Computed values

1. amorphous form of ZrF<sub>4</sub>, reaction ZrBr3* + F* + HBr(g) → ZrBr4* + HF(g) at a top Zr atom (originally bonded to 6 F), 1.39 nm² slab cell: rev-vdW-DF2//r²SCAN+rVV10 (remark: not checked against measurements; a state may be metastable; one site of one small amorphous model) reaction energy of the ligand's uptake 0.92 eV
2. F-covered monoclinic ZrO<sub>2</sub>(-111), 18.0 F atoms/nm², reaction Zr* + F* + CH3OH(g) → Zr(OCH3)* + HF(g) at a top Zr atom (originally bonded to 6 F; already out on the surface, 6.4 Å from its lattice site), restructured surface, 1.33 nm² supercell: HSE06-D3(BJ)//r²SCAN+rVV10 (remark: not checked against measurements; includes a rearrangement of the surface; the surface has many rebuilt forms, and lower ones may exist; the surface is metastable, as it has a lower form) reaction energy of the ligand's uptake 0.30 eV
3. HfF<sub>4</sub>(100) facet, reaction Hf(CH3CN)* + CH3CN(g) → Hf(CH3CN)2* at a top Hf atom (originally bonded to 6 F), 1.52 nm² slab cell: RPBE//r²SCAN+rVV10 (remark: not checked against measurements; a state may be metastable) reaction energy of the ligand's uptake -0.02 eV
4. GaF3(01-12) with one added GaF3 unit, reaction GaBr* + F* + SiBr4(g) → GaBr2* + SiFBr3(g) at the added Ga atom (originally bonded to 6 F), 2.01 nm² cell: rev-vdW-DF2//r²SCAN+rVV10 (remark: not checked against measurements; a state may be metastable) reaction energy of the ligand's uptake -0.85 eV
5. α-AlF3(01-12) at its sixfold site, reaction Al(acac)* + F* + Hacac(g) → Al(acac)2* + HF(g) at a top Al atom (originally bonded to 6 F), 1.92 nm² cell: r²SCAN+rVV10 (remark: not checked against measurements; a state may be metastable) reaction energy of the ligand's uptake -0.09 eV
6. fluorinated α-Al<sub>2</sub>O<sub>3</sub>(0001) with 10.2 F/nm², reaction Al(CH3COO)2* + F* + CH3COOH(g) → Al(CH3COO)3* + HF(g) at a top Al atom (originally bonded to 3 F and 3 O), restructured surface, 1.37 nm² supercell: rev-vdW-DF2//r²SCAN+rVV10 (remark: not checked against measurements; the surface has many rebuilt forms, and lower ones may exist) reaction energy of the ligand's uptake 0.20 eV
7. SnF<sub>4</sub>(001) facet, reaction Sn* + F* + NH3(g) → Sn(NH2)* + HF(g) at a top Sn atom (originally bonded to 6 F), 1.65 nm² slab cell: HSE06-D3(BJ)//r²SCAN+rVV10 (remark: not checked against measurements) reaction energy of the ligand's uptake -0.04 eV
8. amorphous form of HfOF<sub>2</sub>, reaction Hf* + F* + Ga(NMe2)3(g) → Hf(NMe2)* + GaF(NMe2)2(g) at a top Hf atom (originally bonded to 6 F), 1.39 nm² slab cell: r²SCAN+rVV10 (remark: not checked against measurements; one site of one small amorphous model) reaction energy of the ligand's uptake 0.03 eV
9. (0001) surface of GaN with an F : top-Ga ratio of 3 : 4, reaction GaBr* + F* + HBr(g) → GaBr2* + HF(g) at a top Ga atom (originally bonded to 3 N and 3 F), 1.40 nm² slab cell: RPBE//r²SCAN+rVV10 (remark: not checked against measurements; a state may be metastable; the polar slab has an unscreened field) reaction energy of the ligand's uptake -0.35 eV
10. bare bixbyite Y2O3(111), reaction YCl3(PMe3)* + PMe3(g) → YCl3(PMe3)2* at a top Y atom (originally bonded to 5 O), 1.94 nm² cell: r²SCAN+rVV10 (remark: not checked against measurements; a state may be metastable) reaction energy of the ligand's uptake -0.63 eV
11. bare hexagonal La2O3(0001), reaction LaCl3(CO)* + CO(g) → LaCl3(CO)2* at a top La atom (originally bonded to 6 O), 1.20 nm² cell: r²SCAN+rVV10 (remark: not checked against measurements; a state may be metastable; the last uptake includes an O atom's return to its site) reaction energy of the ligand's uptake -0.04 eV
12. CdF<sub>2</sub>(111) facet, reaction Cd* + F* + CH3OH(g) → Cd(OCH3)* + HF(g) at a top Cd atom (originally bonded to 7 F), 1.50 nm² slab cell: RPBE//r²SCAN+rVV10 (remark: not checked against measurements; a state may be metastable) reaction energy of the ligand's uptake 0.44 eV
13. ZnF<sub>2</sub>(110) facet, reaction Zn* + NMe3(g) → Zn(NMe3)* at a top Zn atom (originally bonded to 5 F), 1.65 nm² slab cell: rev-vdW-DF2//r²SCAN+rVV10 (remark: not checked against measurements) reaction energy of the ligand's uptake -1.51 eV
14. ScF<sub>3</sub>(100), fivefold site, reaction Sc(N2H4)* + N2H4(g) → Sc(N2H4)2* at a top Sc atom (originally bonded to 5 F), 1.62 nm² slab cell: RPBE//r²SCAN+rVV10 (remark: not checked against measurements; a state may be metastable; includes a rearrangement of the surface) reaction energy of the ligand's uptake -0.02 eV
15. clean CoO(100) surface, reaction Co(CH3COO)* + CH3COOH(g) → Co(CH3COO)2* + H* (on O) at a top Co atom (originally bonded to 5 O), 1.42 nm² slab cell: r²SCAN+rVV10 (remark: not checked against measurements) reaction energy of the ligand's uptake -1.49 eV
16. amorphous SiO<sub>2</sub> presenting 1.4 free OH per nm², reaction Si* + Htfac(g) → Si(tfac)* + H* (on O) (tfac = trifluoroacetylacetonate) at a top Si atom (originally bonded to 4 O), 1.45 nm² slab cell: r²SCAN+rVV10 (remark: not checked against measurements; one patch of a glass that a learned potential made; the site is in a strained three-membered ring; the surface is metastable, as it has a lower form) reaction energy of the ligand's uptake -1.68 eV
17. MnCl<sub>2</sub>(10-14) facet, reaction Mn* + NMe3(g) → Mn(NMe3)* at a top Mn atom (originally bonded to 5 Cl), 1.58 nm² slab cell: r²SCAN+rVV10 (remark: not checked against measurements) reaction energy of the ligand's uptake -1.15 eV
18. CuCl<sub>2</sub>(001) facet, reaction Cu(CF3COO)* + Cl* + CF3COOH(g) → Cu(CF3COO)2* + HCl(g) at a top Cu atom (originally bonded to 4 Cl), 1.67 nm² slab cell: HSE06-D3(BJ)//r²SCAN+rVV10 (remark: not checked against measurements; a lower magnetic state may exist) reaction energy of the ligand's uptake 0.65 eV
19. α-PdCl2(110), reaction Pd* + Cl* + HI(g) → PdI* + HCl(g) at a top Pd atom (originally bonded to 4 Cl), 1.55 nm² cell: rev-vdW-DF2//r²SCAN+rVV10 (remark: not checked against measurements) reaction energy of the ligand's uptake -0.59 eV
20. fluorinated (110)-oriented rutile SnO<sub>2</sub> with a surface fluorine concentration of 9.3 atoms nm⁻², reaction Sn(HCOO)3* + F* + HCOOH(g) → Sn(HCOO)4* + HF(g) at a top Sn atom (originally bonded to 5 O and 1 F), 1.29 nm² slab cell: ωB97M-V//r²SCAN+rVV10 (remark: not checked against measurements; a state may be metastable; sensitive to the slab's thickness) reaction energy of the ligand's uptake 1.44 eV
21. MgCl<sub>2</sub>(10-14) facet, reaction Mg(OH)* + Cl* + H2O(g) → Mg(OH)2* + HCl(g) at a top Mg atom (originally bonded to 5 Cl), 1.56 nm² slab cell: r²SCAN+rVV10 (remark: not checked against measurements) reaction energy of the ligand's uptake 0.16 eV
22. chlorinated m-HfO<sub>2</sub>(-111), Cl areal density 9.2 × 10¹⁴ cm⁻², reaction Hf* + Cl* + NH3(g) → Hf(NH2)* + HCl(g) at a top Hf atom (originally bonded to 4 O and 3 Cl), 1.31 nm² slab cell: rev-vdW-DF2//r²SCAN+rVV10 (remark: not checked against measurements; a state may be metastable; includes the strain of a crowded layer; may include a rearrangement of the surface) reaction energy of the ligand's uptake -0.24 eV
23. clean Cr<sub>2</sub>O<sub>3</sub>(01-12) surface, reaction Cr(CH3COO)2* + CH3COOH(g) → Cr(CH3COO)3* + H* (on O) at a top Cr atom (originally bonded to 5 O), 1.32 nm² slab cell: rev-vdW-DF2//r²SCAN+rVV10 (remark: not checked against measurements; a state may be metastable; the last uptake includes an O atom's return to its site) reaction energy of the ligand's uptake -2.06 eV
24. CuCl(110) facet, reaction Cu* + Cl* + HI(g) → CuI* + HCl(g) at a top Cu atom (originally bonded to 3 Cl), 1.60 nm² slab cell: r²SCAN+rVV10 (remark: not checked against measurements; the whole slab distorted, so it may not be the real surface) reaction energy of the ligand's uptake -0.56 eV